Q: What does DFT-r2SCAN give for ScZn2Ga [Cmcm]?
A: The Ga 4p PDOS per atom integrated over occupied states is 3.3 and the E_F-referenced center of mass of the occupied Ga 4p partial DOS is -2.96 eV.

Task: estimate the DFT-r2SCAN result for triclinic FeGa2SeS3 [#1].
Answer: Fe 3d PDOS per atom integrated over occupied states 6.4, occupied Fe 3d band center relative to the valence band maximum -3.14 eV, Ga 4s PDOS per atom integrated over occupied states 1.0, occupied Ga 4s band center relative to the valence band maximum -8.38 eV, Ga 4p PDOS per atom integrated over occupied states 1.7 and Se 4p PDOS per atom integrated over occupied states 4.6

Task: estimate the DFT-r2SCAN result for monoclinic BaTeS2O8 [#12].
Answer: Ba 5p PDOS per atom integrated over occupied states 6.0, occupied Ba 5p band center relative to the valence band maximum -12.58 eV, Te 5s PDOS per atom integrated over occupied states 1.9, occupied Te 5s band center relative to the valence band maximum -9.70 eV, Te 5p PDOS per atom integrated over occupied states 2.9 and occupied Te 5p band center relative to the valence band maximum -2.25 eV

Task: estimate the r2SCAN+rVV10 result for orthorhombic Ba3GeTe4 [#31].
Answer: Ba 5p PDOS per atom integrated over occupied states 6.0, occupied Ba 5p band center relative to the valence band maximum -12.72 eV, Ge 4s PDOS per atom integrated over occupied states 1.9, occupied Ge 4s band center relative to the valence band maximum -6.71 eV, Ge 4p PDOS per atom integrated over occupied states 2.1 and Te 5s PDOS per atom integrated over occupied states 1.8

Task: estimate the r2SCAN+rVV10 result for monoclinic (C2H5N4)(NO3) [#9].
Answer: C 2p PDOS per atom integrated over occupied states 2.5, occupied C 2p band center relative to the valence band maximum -5.77 eV, H 1s PDOS per atom integrated over occupied states 0.6, occupied H 1s band center relative to the valence band maximum -7.42 eV, O 2p PDOS per atom integrated over occupied states 4.5 and occupied O 2p band center relative to the valence band maximum -2.92 eV

Task: estimate the DFT-r2SCAN result for triclinic K4SnAs2F14 [#2].
Answer: K 3p PDOS per atom integrated over occupied states 6.0, occupied K 3p band center relative to the valence band maximum -10.46 eV, Sn 5s PDOS per atom integrated over occupied states 0.5, occupied Sn 5s band center relative to the valence band maximum -6.31 eV, Sn 5p PDOS per atom integrated over occupied states 0.7 and occupied Sn 5p band center relative to the valence band maximum -4.03 eV

Task: estimate the DFT-r2SCAN result for cubic In2GeF6 [#225].
Answer: Ge 4p PDOS per atom integrated over occupied states 0.8, occupied Ge 4p band center relative to the valence band maximum -5.88 eV, F 2p PDOS per atom integrated over occupied states 5.6 and occupied F 2p band center relative to the valence band maximum -3.95 eV

Q: What does DFT-r2SCAN give for rhombohedral Ca2Ag12Ga5 [#166]?
A: The Ag 4d PDOS per atom integrated over occupied states is 9.8, the E_F-referenced center of mass of the occupied Ag 4d partial DOS is -5.11 eV, the Ga 4s PDOS per atom integrated over occupied states is 1.3, the E_F-referenced center of mass of the occupied Ga 4s partial DOS is -6.53 eV, the Ga 4p PDOS per atom integrated over occupied states is 2.6 and the E_F-referenced center of mass of the occupied Ga 4p partial DOS is -3.40 eV.

Q: What does DFT-r2SCAN give for monoclinic Cs2TiH4F10 [#14]?
A: The Cs 5p PDOS per atom integrated over occupied states is 6.0, the occupied Cs 5p band center relative to the valence band maximum is -3.29 eV, the Ti 3d PDOS per atom integrated over occupied states is 1.7, the occupied Ti 3d band center relative to the valence band maximum is -2.26 eV, the H 1s PDOS per atom integrated over occupied states is 0.3 and the occupied H 1s band center relative to the valence band maximum is -4.80 eV.

Q: What does DFT-r2SCAN give for orthorhombic CsMoO2F3 [#74]?
A: The Cs 5p PDOS per atom integrated over occupied states is 6.0, the occupied Cs 5p band center relative to the valence band maximum is -5.26 eV, the Mo 4d PDOS per atom integrated over occupied states is 3.3, the occupied Mo 4d band center relative to the valence band maximum is -3.87 eV, the O 2p PDOS per atom integrated over occupied states is 4.6 and the occupied O 2p band center relative to the valence band maximum is -1.74 eV.

Task: estimate the r2SCAN+rVV10 result for SrZr4Se8 [R-3m].
Answer: Zr 4d PDOS per atom integrated over occupied states 2.8, Se 4p PDOS per atom integrated over occupied states 4.6 and E_F-referenced center of mass of the occupied Se 4p partial DOS -3.67 eV

Q: What does r2SCAN+rVV10 give for Cs4Y3PaS8 [R-3m]?
A: The S 3p PDOS per atom integrated over occupied states is 4.9 and the E_F-referenced center of mass of the occupied S 3p partial DOS is -4.22 eV.